LAK ΔSCF on r²SCAN geometries predicts that a Zn atom (neighbours O at 1.89, 1.96, 1.99 and 2.02 Å; nearest metal In at 2.98 Å) in a-InGaZnO (In:Ga:Zn = 3:2:1) (melt-quench model no. 2, without defects) (remark: not checked against measurements; a learned potential made the glass) has a Zn 2p chemical shift in binding energy, referenced to the average of all Zn sites in the defect-free film of -0.29 eV.
HSE06-D3(BJ)//r²SCAN+rVV10 with a ωB97M-V cluster correction predicts that the etch step (*Ge)(*GeH)(*Si)SiF + HF(g) + H2O(g) → (*Ge)(*GeH)SiF2 + *SiH + H2O(g) (HF breaking the Si-Si back bond, with H2O as the proton's relay) on (2×1)-reconstructed Si$_{0.5}$Ge$_{0.5}$(100) surface with each dimer atom terminated by one hydrogen atom (initial d(Si–F) = 1.61 Å, d(Si–Si) = 2.36 Å, d(Si–Ge) = 2.40 and 2.46 Å at the reacting Si, 2.36 Å bond cleaved, 1.22 nm² supercell) (remark: not checked against measurements; one random arrangement of the alloy) has a total adsorption energy of the two co-adsorbed reactants (negative for exothermic adsorption) of -0.82 eV, a reaction energy ΔE$_r$ (free reactants → free products) of -0.98 eV, a reaction energy from separated reactants to adsorbed products of -1.31 eV and a desorption energy of the gas-phase product of 0.33 eV.
r²SCAN+rVV10//rev-vdW-DF2 predicts that CH3CH2O adsorbed on Ru(0001) precovered with 1.9 (Cp) per nm² (1.59 nm² cell) (remark: the same calculation in rev-vdW-DF2 missed its lab check on clean surfaces) has a formation energy taking CH$_4$(g), H$_2$O(g) and H$_2$(g) as reference states of 0.95 eV.
r²SCAN+rVV10 gives Fe_5 cluster on 1L-MoS$_2$ (most stable structure located, not reacted with the substrate) (remark: this method missed its lab check; rests on an intact structure that is metastable against reacting with the surface) a binding energy per atom relative to isolated adatoms (positive = bound) of 0.78 eV, a reaction energy for cluster(N) → cluster(N−1) + isolated adatom, all adsorbed of 1.13 eV, an E/atom above the bulk metal of 2.04 eV, a cohesive energy per atom of the adsorbed cluster, including its bonding to the surface, vs. free atoms (positive = bound) of 2.84 eV and an E$_{frag}$ (3 + 2 atoms, fragments adsorbed) of 2.20 eV.
r2SCAN predicts that a Sc atom occupying a Si lattice site adjacent to a H interstitial defect (Sc$_\text{Si}$–H$_\text{i}$) in 4H-silicon carbide (4H polytype, charge -2, Cs symmetry, local vibrational mode: the 3rd highest of 3) has a harmonic vibrational frequency of 1283 1/cm and an ω$_{harm}$ (96-site cell, 1 k-point) of 1282 1/cm.
r2SCAN predicts that Cu occupying Al sites at a symmetric tilt boundary in CsCl-type NiAl (Σ = 5, boundary plane (310), tilt axis [001]) (boundary loaded with 3.86 solute atoms per nm²) has a nearest-neighbour Cu–Al spacing (minimum) of 2.36 Å, a nearest-neighbour Cu–Ni spacing (minimum) of 2.44 Å, a nearest-neighbour Cu–Cu spacing (minimum) of 2.86 Å, a Bader charge on the copper solute of -0.44 e and a Δδ$_n$ (normal expansion, relative to clean GB) of -0.10 Å.
r²SCAN+rVV10 gives the etch step *ZrF4 + HF(g) → *ZrF4-F + H (on 1 O) (HF splitting its H-F bond) on fluorinated monoclinic ZrO2(-111), with 18.0 F per nm² (at a site with one Zr that starts bonded to O at 1.97, O at 1.99, O at 2.24, F at 2.02, F at 2.07, F at 2.16 and F at 2.36 Å, 1.33 nm² cell) (remark: not checked against measurements; the product is barely a minimum; the surface is metastable, as it has a lower form) a back-reaction barrier of 0.02 eV.
rev-vdW-DF2 on r²SCAN+rVV10 geometries predicts that the reaction Si-O + NH3 → Si-NH2 + H-O of one molecule with one Si-O bond in organosilicate glass (SiCOH) with two methyl groups to three Si (modelled as Si27C18O45H54) (mean over 3 typical bonds) (remark: the same calculation in r2SCAN+rVV10 missed its lab check on reaction energies; the glass is a bond-switching model) has a reaction energy relative to the gas-phase molecule and the pristine glass (negative = exothermic) of 0.69 eV.
harmonic transition-state theory on RPBE//rev-vdW-DF2 gives the reaction Si(CH3)2(OCH(CH2N(CH3)2)(CH3))* → dmap* + Si(CH3)2* on Cu(111) (dmap: 1-dimethylamino-2-propoxide) a log10 of the forward rate constant in s⁻¹ at 200 °C of 0.4, a log10 of the forward rate constant in s⁻¹ at 300 °C of 2.6, a log10 of the forward rate constant in s⁻¹ at 400 °C of 4.2 and a log10 k$_b$ (s⁻¹ per site, unit coverages) at 300 °C of 7.4.
r2SCAN gives an O atom (bonded to 3 In; 3.78 Å from the defect) at an O vacancy holding two H (charge 0; as two H on metals; the missing O was bonded to 3 In and 1 Zn; nearest metals In at 2.0 Å, In at 2.2 Å, In at 2.3 Å, Zn at 3.1 Å and Ga at 3.6 Å) in amorphous In-Ga-Zn oxide (In:Ga:Zn = 2:1:1) (remark: not checked against measurements; a learned potential made the glass; with the core hole its sign may differ) an initial-state chemical shift of the O 1s binding energy from its mean in the defect-free film of -0.29 eV and an initial-state O 1s core-level binding energy shift relative to the same atom in the defect-free structure of 0.09 eV.
r²SCAN-D4//ωB97X-D3(BJ) gives the gas-phase ion-pair formation e⁻ + Zn(allyl)Me → Zn(allyl)⁺ + CH3⁻ + e⁻ (remark: not checked against measurements) a 0 K thermochemical threshold energy of 9.96 eV.
PBEsol predicts that the (310) twin in MnP-type NiSi (remark: not checked against measurements) has a grain boundary energy of 0.880 J/m².